Calculated properties

amorphous Si-Al-O-N (cation ratio Si:Al = 87:13, N/(N+O) = 0.06) / r2SCAN+rVV10 (remark: a learned potential made the glass) / average Born effective charge of Al: 2.66 e / average Born effective charge of N: -1.92 e / average Born effective charge of O: -1.65 e / average Born effective charge of Si: 3.20 e